Simulation summary

Q: What does PBEsol give for Y₂CH₂ in P3̄m1, No. 164 (r2SCAN lattice parameters and atomic positions)?
A: The mean Fermi velocity is 4.52 ×10⁵ m/s.

Q: What does PBEsol give for Ni₇Zr₂ in C2/m, No. 12 (DFT-r2SCAN optimised structure, a_0 < c_0 < b_0)?
A: The mean Fermi velocity is 2.70 ×10⁵ m/s.

Task: estimate the r2SCAN result for InNiY in P6̄2m, No. 189 (r2SCAN lattice parameters and atomic positions).
Answer: mean Fermi velocity 4.15 ×10⁵ m/s

Q: What does r²SCAN + spin-orbit coupling give for Sn₂LaLi in Cmcm, No. 63 (DFT-r2SCAN optimised structure, c_0 < a_0 < b_0)?
A: The mean Fermi velocity is 6.58 ×10⁵ m/s.

Q: What does PBEsol give for epsilon-CoSi (r2SCAN lattice parameters and atomic positions)?
A: The mean Fermi velocity is 1.78 ×10⁵ m/s.

Task: estimate the LAK result for Bi₂Pd₅ in C2/m, No. 12 (crystal structure from r²SCAN, cell edges b, c, a in order of increasing length).
Answer: mean Fermi velocity 5.74 ×10⁵ m/s

Q: What does LAK give for B2 YAu in Pm-3m (r2SCAN structure)?
A: The mean Fermi velocity is 7.66 ×10⁵ m/s.

Task: estimate the HSE06 result for PbZr₂C in P6₃/mmc, No. 194 (r2SCAN lattice parameters and atomic positions).
Answer: mean Fermi velocity 7.82 ×10⁵ m/s

Q: What does r²SCAN + spin-orbit coupling give for Ba4Bi3 in I-43d (r2SCAN structure) (remark: without dispersion, so weakly bound layers or chains may lie too far apart)?
A: The mean Fermi velocity is 2.47 ×10⁵ m/s.

Q: What does PBEsol give for HfP₂ in Pnma, No. 62 (r2SCAN-relaxed structure, b < a < c)?
A: The mean Fermi velocity is 5.48 ×10⁵ m/s.

Q: What does r2SCAN give for L10 GaTi (r2SCAN lattice parameters and atomic positions)?
A: The mean Fermi velocity is 5.13 ×10⁵ m/s.

Q: What does LAK give for In₃La in Pm3̄m, No. 221 (r2SCAN lattice parameters and atomic positions)?
A: The mean Fermi velocity is 8.99 ×10⁵ m/s.

Q: What does PBEsol give for antiperovskite TlSc₃C (r2SCAN lattice parameters and atomic positions) (remark: its Fermi surface is small, so slight doping could change this greatly)?
A: The mean Fermi velocity is 1.77 ×10⁵ m/s.

Q: What does r2SCAN give for Ta3S2 in Aem2 (r2SCAN structure, axes c < a < b) (remark: its Fermi surface is small, so slight doping could change this greatly)?
A: The mean Fermi velocity is 1.97 ×10⁵ m/s.

Q: What does r²SCAN + spin-orbit coupling give for WC-type NbN in P-6m2 (r2SCAN structure)?
A: The mean Fermi velocity is 2.97 ×10⁵ m/s.

Q: What does r2SCAN give for orthorhombic perovskite NbSrO₃ (DFT-r2SCAN optimised structure, a_0 < c_0 < b_0)?
A: The mean Fermi velocity is 6.57 ×10⁵ m/s.